DFT results

Compound	Case	Theory	Remark	Log10 of the rate constant of crossing the barrier in s⁻¹ (from the adsorbed state, 25 °C)	Log10 of the rate constant of crossing the barrier in s⁻¹ (from the adsorbed state, 250 °C)	Log10 of the rate constant of crossing the barrier in s⁻¹ (from the adsorbed state, 600 °C)
H/Si(111) at a coverage of one H on every top-layer Si atom	etch step (*Si)SiH2F + HF(g) + H2O(g) → *SiH + H2O(g) + SiH2F2(g) (HF breaking the last Si-Si back bond, with H2O as the proton's relay), simulation box with 1.15 nm² in-plane area	transition-state theory on HSE06-D3(BJ)//r2SCAN+rVV10 with a CCSD(T) cluster correction	r2SCAN+rVV10 missed its lab check on barriers	-9.9	-1.5	2.8